HSE predicts that a random alloy of HfS1.872O0.128 [P-3m1] has an energy gap E_g (VBM → CB at M) of 2.13 eV and an E_c(k ≈ (0, 0.29, 0.26)) − E_VBM of 2.39 eV.
r2SCAN+rVV10 with HSE06 band edges predicts that a S monovacancy (V_S) in KLaS2 [R-3m, rhombohedral] (remark: further charges may be stable) has a PL FWHM (300 K, hole capture, initial charge +1) of 0.45 eV.
r²SCAN predicts that the (110) surface of rock-salt YP [Fm-3m] (ending in half a plane of YP over YP) has a half the trace of the surface stress tensor (tensile positive) of 0.6 N/m.
r²SCAN gives a (100)-oriented surface of NiRh2Se4 [C2/m, monoclinic] (top layer half a plane of Ni, then 2 Se) a surface relaxation Δz of the outer Ni atoms (relative to the slab center, outward positive) of -0.37 Å.
r2SCAN+rVV10 gives the (001) surface of BaCuAgSb2 [P4/nmm] (ending in Cu over 2 Sb and, on the other side, ending in Ba over Sb) an average surface energy of 0.84 J/m^2 and a directionally averaged mean tensile surface stress f of 0.2 N/m.
r2SCAN+rVV10 with HSE06 band edges predicts that DyAl3Cl12 [P3112] (remark: only lower bounds) has an n-type doping limit below the CBM of 1.17 eV.
r²SCAN predicts that a (001)-oriented surface of SrRu2P2 [I4/mmm, tetragonal] (top layer half a plane of Sr, then P) has a γ_surf of 0.9 J/m^2.
r²SCAN predicts that Hf on Si's site next to interstitial Li in alpha-quartz SiO2 [P3221] (remark: the host may rearrange around Hf_Si–Li_i(-1)) has a metastable (0/-) defect level above the top of the valence band of 5.15 eV.
r2SCAN+rVV10 with HSE06 band edges predicts that an O-on-Br substitution (O_Br) in β-ZrNBr (at the defect's most favorable μ limit) has an E_form (E_F at midgap) of 1.38 eV.
r²SCAN gives a neutral O monovacancy (V_O) in ZrGeO4 [I41/a, tetragonal] (O-rich conditions) a ΔE_f of 4.4 eV.
r²SCAN predicts that a neutral Si monovacancy (V_Si) in Ni2GeSi [Pmn21, orthorhombic] (Si-rich conditions) has an unrelaxed formation energy E_f of 2.13 eV and a variation of the total magnetic moment of 0.0 μ_B.
r2SCAN+rVV10 with HSE06 band edges gives an Al-on-Ge substitution (Al_Ge) in Cd2GeSiAs4 [I-4, tetragonal] (at the defect's most favorable μ limit) an E_form (E_F at midgap) of 0.14 eV.
r2SCAN+rVV10 gives a random substitutional alloy of (BixAs1−x)2S3 (x = 0.9375) [Pnma, orthorhombic] a mixing enthalpy ΔH_mix of 0.6 meV per atom, an alloy interaction parameter of 0.025 eV per shared site, a ρ_calc of 6.61 g cm⁻³ and a V/V_Vegard − 1 of 0.5 %.
r2SCAN+rVV10 predicts that the (21-30) surface of BaTiSe3 [P63/mmc] (ending in half a plane of Se over Se (out of BaSe), Ba (out of BaSe), half a plane of Se and 2 Ti) has an electron work function of 4.8 eV.
HSE predicts that a (100)-oriented surface of Sr2ZnAsP [Cmc21, orthorhombic] (top layer Sr2ZnAsP, then Sr2ZnAsP, from the bulk band edges) has an ionization energy of 3.7 eV.
r²SCAN gives the (001) surface of CoIn2 [P-1] (ending in In over CoIn2) a surface relaxation Δz of the outer In atoms (relative to the slab center, outward positive) of -0.13 Å.
r2SCAN+rVV10 with HSE06 band edges gives perovskite BaZrS3 an n-type doping limit below the CBM of -0.98 eV.
r2SCAN+rVV10 with HSE06 band edges gives an O-on-Br substitution (O_Br) in FeOCl-type TiNBr (chemical potentials set by the host's decomposition products) an E_form (E_F at midgap) of 1.84 eV.
r²SCAN gives a (100)-oriented surface of FeCr2Se4 [C2/m, monoclinic] (top layer half a plane of Fe, then Se, from the bulk band edges) an electron affinity χ of 4.0 eV.
r2SCAN+rVV10 predicts that Ba6Pd2Ga [Fmmm, orthorhombic] has a formation energy from the elements of -0.3 eV per atom.
r2SCAN+U gives the (110) surface of FeIn(AsO4)2 [I-4m2] (ending in 2 O over FeAs and, on the other side, ending in 2 O over InAs) an average surface energy of 0.81 J/m^2, an energy of filled surface states above the top of the valence band of 0.50 eV and a directionally averaged mean tensile surface stress f of 2.8 N/m.
r²SCAN gives a random substitutional alloy of NbxV1−xAl3 (x = 0.25) [I4/mmm, tetragonal] an average volume per atom of 15 Å3/atom.
r2SCAN+U predicts that Ba2MnB6O12 [R-3] has an E_hull of 0.0 meV per atom and a ρ_calc of 3.94 g cm⁻³.
r²SCAN gives a (10-10)-oriented surface of BaZn3ScGaO7 [P63mc, hexagonal] (top layer 2 O, then BaZnScO, from the bulk band edges) an ionization energy of 5.7 eV.
r²SCAN gives a (10-10)-oriented surface of ZnWN2 [P63mc, hexagonal] (top layer ZnWN2, then ZnWN2) a γ_surf of 2.6 J/m^2.
r²SCAN gives a neutral Ge monovacancy (V_Ge) in filled skutterudite BaPt4Ge12 (Ge-rich conditions) a ΔE_f of 1.4 eV.
r²SCAN predicts that a (100)-oriented surface of La8Ir5Pd [I-4, tetragonal] (top layer 2 La, then Ir) has an electron work function of 2.5 eV.
r2SCAN+rVV10 gives Ti3P2S8 [P-3m1] an E_exfol of 12.6 meV/Å², an exfoliation energy of 40 meV per atom, an exfoliation energy relative to a lower-energy bulk stacking of 20.3 meV/Å² and a single-layer electronic density of states at the Fermi energy of 0.32 per eV per atom.
r²SCAN predicts that a (001)-oriented surface of ScAsS [Pnma, orthorhombic] (top layer Sc, then S) has a γ_surf of 0.8 J/m^2.
PBE0 predicts that an O-on-N substitution complexed with a Li-on-Al substitution (O_N–Li_Al) in AlN has a binding energy (positive = bound) for Li_Al^{×} + O_N^{•} → (Li_Al–O_N)^{•} of 0.97 eV, a binding energy (positive = bound) for Li_Al′ + O_N^{•} → (Li_Al–O_N)^{×} of 1.54 eV and a binding energy (positive = bound) for Li_Al′′ + O_N^{•} → (Li_Al–O_N)′ of 2.11 eV.
r2SCAN with HSE06 band edges predicts that a N-on-S substitution (N_S) in AgCuHgSiS4 [I-4, tetragonal] (remark: further charges may be stable) has a (0/-) defect level above the top of the valence band of 0.58 eV and a (0/-) defect level below the bottom of the conduction band of 0.88 eV.
r2SCAN with HSE06 band edges gives a Sb-on-Ge substitution (Sb_Ge) in rutile GeO2 [P42/mnm, tetragonal] (at the defect's most favorable μ limit) (remark: further charges may be stable) a defect formation energy of the +1 charge state for E_F at the valence band edge of -1.99 eV and a defect formation energy of the 0 charge state for E_F at the valence band edge of 1.73 eV.